[DFT-PBEsol] wurtzite MgSe (P6_3mc), under biaxial strain of -1.2% in the (10-10) plane: volume per atom = 25.9 A^3/atom